First-principles data

A nanosheet of InS (P6_3/mmc) (1-layer slab) was studied in PBE+D3(BJ), where its VBM depth below vacuum equals 6.4 eV. A sheet of 2H-WSSe (P63mc) (3 layers) was studied in PBE+D3(BJ) (remark: doubtful), where its VBM depth below vacuum equals 3.7 eV. Gallium on the aluminum site (site 3 of 6) in Al6Cu3IrRu4 (Amm2) (x_Ga = 16.7%) was studied in r2SCAN, where its near-Fermi-level density of states (DOS, window half-width ≈ 0.4 eV) equals 0.455 states/eV per atom. Within r2SCAN+D3(BJ), a (11-20) slab of Al3As2P (P3m1) (d_slab = 4.0 Å) is found to have a calculated VBM–CBM gap of 2.3 eV.